Formula & Symmetry & Case & Method & Remark & Result \\
\hline
gallium nitride & - & Al$_\text{Ga}$-Cd$_\text{Ga}$ associate, charge 0, spin 1/2, about Cs symmetry & HSE06 & - & summed spin population Σρ(Al) 0.00 electrons; summed spin population Σρ(Cd) 0.04 electrons; summed spin population Σρ(Ga) -0.02 electrons; summed spin population Σρ(N) 0.98 electrons \\
gaseous Ti(NMe2)3(OSiH3) & - & name: tris(dimethylamido)(siloxo)titanium & r2SCAN-D4//ωB97X-D3(BJ) & not checked against measurements & vertical IP 7.32 eV; first adiabatic ionization energy 6.77 eV; adiabatic electron affinity 0.20 eV; vertical detachment energy of the anion 0.81 eV \\
amorphous ternary oxide containing indium and gallium in a mole ratio of 1 to 1 & - & O atom (bonded to 2 In and 1 Ga; 3.17 Å from the defect) at interstitial H (charge -1; as a hydroxyl; nearest metals Ga at 2.3 Å, Ga at 2.5 Å, In at 2.5 Å, In at 3.2 Å and In at 3.2 Å) & HSE06 on r2SCAN geometries & such values missed their lab check; a learned potential made the glass; metals trap two of the electrons, and in HSE06 such forms are almost never as stable as charge +1; includes a lasting rearrangement of the glass & NQCC C_Q for ¹⁷O 5.72 MHz \\
anatase TiO2 & I41/amd & Cu on Ti's site, net spin 4 μB at charge +1 and 3 μB at charge 0 & HSE06 & the same atoms are lower as another defect; the host also self-traps holes; such energies were too low in their lab check & vertical absorption energy for exciting a valence band electron to the defect at charge +1 1.90 eV \\
gas-phase protolysis Rh(CH2CHCH2)3 + CH3C(O)OH → Rh(CH2CHCH2)2(CH3C(O)O) + CH3CHCH2 & - & - & ωB97M-V//ωB97X-D3(BJ) & this method missed its lab check on transition metals' reaction enthalpies & molar reaction enthalpy Δ$_{r}$H at T = 298 K -43.1 kJ mol⁻¹; Gibbs free energy of reaction at 100 °C and 1 bar -45.7 kJ mol⁻¹; Gibbs free energy of reaction at 200 °C and 1 bar -45.8 kJ mol⁻¹; Gibbs free energy of reaction at 300 °C and 1 bar -45.8 kJ mol⁻¹; Gibbs free energy of reaction at 400 °C and 1 bar -45.6 kJ mol⁻¹ \\
magnesium oxide & - & B$_\text{Mg}$-Li$_\text{Mg}$ associate, charge +1, spin 1/2, about Cs symmetry, nucleus: B with 3 O at 1.39 to 1.42 Å, 2 Mg at 2.41 Å and 1 Li at 2.44 Å, part of the defect, 2.79 Å from the atom with the most spin & r2SCAN on HSE06 geometries & HSE06, which gave the structure, may spread the hole too far; in a test radical the isotropic part was over 25% off the all-electron value & a$_{iso}$(¹¹B) -0.32 MHz; ¹¹B anisotropic hyperfine constant b (A∥ = a + 2b) 0.62 MHz \\
reaction Sc(Me-amd)3(g) + SiH4(g) → ScSi(s) + 3 C2H2(g) + 6 HCN(g) + 19/2 H2(g) & - & Me-amd: N,N'-dimethylacetamidinate & rev-vdW-DF2 & this method missed its lab check, putting depositions too far uphill & ΔE$_{el}$ for the reaction 20.89 eV; reaction free energy ΔG(T = 200 °C, p$_{i}$ = 1 bar for each gas) 7.56 eV; reaction free energy ΔG(T = 300 °C, p$_{i}$ = 1 bar for each gas) 5.27 eV; reaction free energy ΔG(T = 400 °C, p$_{i}$ = 1 bar for each gas) 2.97 eV \\
diplatinum silicide & No. 139 & - & PBEsol + non-self-consistent spin-orbit coupling on rescaled r2SCAN geometries & not checked against measurements & bulk Sharvin conductance per unit area in the [010] direction at room temperature 0.480 ×10¹⁵ S/m² \\